Task: estimate the PBEsol result for Ag4Cd2SiGeS8 [Pm, #6] (-1% biaxial strain parallel to (001)).
Answer: direction-averaged hole mass m_h (harmonic mean) 0.581 m_0, energy relative to the unstrained structure 1.112 meV per atom and ⟨σ_∥⟩ (tension positive) -0.767 GPa

Q: What does PBEsol give for Cs2N3I [P4/mbm, #127] (using the Cs2N3Br cell parameters)?
A: The direction-averaged hole mass m_h (harmonic mean) is 1.081 m_0, the G_VRH is 10.96 GPa, the modulus of elasticity (Hill average) is 28.46 GPa, the C11 is 39.61 GPa and the C12 is 15.55 GPa.

Task: estimate the r2SCAN result for CClN [I4mm, #107] (under an applied pressure of 1.5 GPa) (remark: doubtful).
Answer: direction-averaged hole mass m_h (harmonic mean) 1.414 m_0

Task: estimate the WC result for CsCu2P [I41/amd, #141] (under an applied pressure of 2 GPa).
Answer: direction-averaged hole mass m_h (harmonic mean) 0.732 m_0

Q: What does optB88-vdW give for AgAuS [Ima2, #46] (P1 atomic arrangement with 50% mixed pairs)?
A: The direction-averaged hole mass m_h (harmonic mean) is 0.321 m_0.

Task: estimate the r2SCAN result for BaSrCl4 [P4/mmm, #123] (+0.8% biaxial strain parallel to (110)).
Answer: direction-averaged hole mass m_h (harmonic mean) 1.156 m_0, energy relative to the unstrained structure 0.705 meV per atom and ⟨σ_∥⟩ (tension positive) 0.562 GPa

Task: estimate the PBEsol result for Ga2Si2O7 [C2/m, #12] (uniaxial strain ∥ [001]: -3.6%, transverse dimensions constant).
Answer: direction-averaged hole mass m_h (harmonic mean) 1.478 m_0, energy relative to the unstrained structure 15.14 meV per atom and uniaxial stress σ (positive in tension) -12.37 GPa

Q: What does HSE06 give for Na2TlPSe4 [I-42m] (remark: doubtful)?
A: The direction-averaged hole mass m_h (harmonic mean) is 0.708 m_0.

Q: What does PBEsol give for CsMg4SbAs2 [P4/mmm] (+2% biaxial strain in the (100) plane, other dimensions held) (remark: doubtful: two programs disagree under PBEsol)?
A: The direction-averaged hole mass m_h (harmonic mean) is 0.421 m_0.

Q: What does MS1 give for Ba2GaO3Br [P4/nmm, #129] (using the Ba2InO3Br cell parameters) (remark: doubtful)?
A: The direction-averaged hole mass m_h (harmonic mean) is 2.352 m_0.

Task: estimate the PBEsol result for Cs6H4ClF [C2/m, #12] (remark: doubtful).
Answer: direction-averaged hole mass m_h (harmonic mean) 1.433 m_0

Q: What does TASK give for C10H6I6N2O2 [P-1, #2]?
A: The direction-averaged hole mass m_h (harmonic mean) is 3.431 m_0.